At the DFT-HSE06 level, V_O with 2 N substituting for 2 adjacent O, near the amorphous SiO2/amorphous InGaZnO4 interface (1.6 Å deep in a-SiO2, measured from interface 1) (remark: one site in one model; a lower electronic state wasn't relaxed; includes a wider rearrangement of the stack; an unsure charge correction; this method missed its lab check) shows a transition level above valence band of amorphous InGaZnO4 (+6/+4) of 0.51 eV and a transition level above valence band of amorphous InGaZnO4 (+4/+3) of 1.31 eV.